Calculated properties

| formula | space group | lab value | functional | remark | result |
|---|---|---|---|---|---|
| HfSSe | P3m1 | - | rev-vdW-DF2 | - | Voigt–Reuss–Hill shear modulus 25.79 GPa; E_VRH 62.59 GPa; c11 130.3 GPa; c12 25.51 GPa; c13 8.61 GPa |
| HfV4Si3 | I4/mcm | - | PET-OMAD-S (machine-learned potential) | - | Voigt–Reuss–Hill shear modulus 97.40 GPa; E_VRH 245.6 GPa; c11 370.5 GPa; c12 94.12 GPa; c13 86.18 GPa; c33 279.9 GPa |
| Si | - | shear modulus = 66.2 GPa, Young's modulus = 169 GPa (single crystal, bulk crystal), C11 = 165.7 GPa (single crystal, 293 K, ultrasonic), C12 = 63.94 GPa (cubic, single crystal, 298 K), C44 = 79.5 GPa (single crystal) | DFT (PBE) | - | Voigt–Reuss–Hill shear modulus 62.21 GPa; E_VRH 151.3 GPa; c11 152.8 GPa; c12 57.05 GPa; c44 74.16 GPa |
| 4H-SnSe2 | P6_3mc | - | PBE+D3(BJ) | - | Voigt–Reuss–Hill shear modulus 20.14 GPa; E_VRH 50.39 GPa; c11 101.3 GPa; c12 29.81 GPa; c13 16.55 GPa |
| RuCoAl2 | P4/mmm | - | MACE-MPA-0 (machine-learned potential) | - | Voigt–Reuss–Hill shear modulus 124.3 GPa; E_VRH 307.3 GPa; c11 357.0 GPa; c12 100.5 GPa; c13 124.9 GPa; c33 330.8 GPa |
| cubic ZrO2 | Fm-3m | Young's modulus = 200 GPa (cubic, ceramic, 293 K), C11 = 410 GPa (cubic, single crystal, Y2O3-stabilised, 4-20 wt% Y2O3), C12 = 110 GPa (cubic, single crystal), C44 = 60 GPa (cubic, single crystal); ZrO2 (baddeleyite, P21/c): shear modulus = 97 GPa | DFT (PBEsol) | - | Voigt–Reuss–Hill shear modulus 110.3 GPa; E_VRH 289.1 GPa; c11 548.9 GPa; c12 107.2 GPa; c44 66.52 GPa |
| MnVP2 | P-3m1 | - | MACE-MPA-0 (machine-learned potential) | - | Voigt–Reuss–Hill shear modulus 99.47 GPa; E_VRH 245.8 GPa; c11 203.9 GPa; c12 93.86 GPa; c13 132.1 GPa; c33 333.1 GPa |
| defect chalcopyrite HgGa2S4 | I-4 | - | PET-OMat-S (machine-learned potential) | - | Voigt–Reuss–Hill shear modulus 21.74 GPa; E_VRH 54.43 GPa; c11 54.14 GPa; c12 25.34 GPa; c13 28.79 GPa; c33 55.05 GPa |
| GaP | - | shear modulus = 56.5 GPa, Young's modulus = 139 GPa (polycrystal, 298 K), C11 = 141.2 GPa (cubic ZnS structure), C12 = 62.03 GPa (zinc blende, 300 K), C44 = 71.6 GPa (293 K) | DFT (LDA) | - | Voigt–Reuss–Hill shear modulus 56.40 GPa; E_VRH 139.9 GPa; c11 142.8 GPa; c12 63.50 GPa; c44 71.38 GPa |
| NaLaNi4Si2 | P-6m2 | - | PET-OMat-S (machine-learned potential) | - | Voigt–Reuss–Hill shear modulus 31.31 GPa; E_VRH 81.66 GPa; c11 176.1 GPa; c12 70.41 GPa; c13 26.27 GPa; c33 85.47 GPa |
| ordered Si0.5Ge0.5 | P6_3/mmc | - | PET-OMat-S (machine-learned potential) | doubtful: it relaxed to a cell whose proportions differ from the given one's by over 8% | Voigt–Reuss–Hill shear modulus 14.36 GPa; E_VRH 39.83 GPa; total energy with respect to the P3m1 structure 364.1 meV per atom |
| antiperovskite Sc3InC | Pm-3m | - | DFT (r2SCAN) | - | Voigt–Reuss–Hill shear modulus 88.59 GPa; E_VRH 206.8 GPa; c11 225.4 GPa; c12 42.46 GPa; c44 86.70 GPa; VRH Poisson's ratio 0.167 |